1. BaZrN2 (barium zirconium nitride) [I-42d]: PBEsol second-order elastic constant C13 72.63 GPa, second-order elastic constant C33 75.13 GPa, second-order elastic constant C44 37.89 GPa, Poisson's ratio (Voigt–Reuss–Hill average) 0.353, longitudinal acoustic velocity (polycrystalline average) 4.675 km s⁻¹, isotropic aggregate VS 2.227 km s⁻¹
2. intermetallic WMoRu2 [P4/mmm]: PBEsol second-order elastic constant C13 262.8 GPa, second-order elastic constant C33 441.4 GPa, second-order elastic constant C44 161.9 GPa, Poisson's ratio (Voigt–Reuss–Hill average) 0.319, longitudinal acoustic velocity (polycrystalline average) 5.966 km s⁻¹, isotropic aggregate VS 3.077 km s⁻¹